Calculated properties

| crystal | system | method | remark | log10 of the forward rate constant in s⁻¹ at 200 °C | log10 of the forward rate constant in s⁻¹ at 300 °C | log10 of the forward rate constant in s⁻¹ at 400 °C | 300 °C reverse rate constant per site at unit coverages, log10(k/s⁻¹) | log10 of the reactive sticking probability at 300 °C |
|---|---|---|---|---|---|---|---|---|
| reaction MoO2(acac)2* → MoO(acac)2* + O* on Mo(321) | acac: acetylacetonate | harmonic transition-state theory on r2SCAN+rVV10//rev-vdW-DF2 | the same calculation in rev-vdW-DF2 missed its lab check on barriers; the barrier may be far too high, as the path may not begin at the reactant's lowest pose | -4.6 | -1.5 | 0.6 | -18.0 | 0.0 |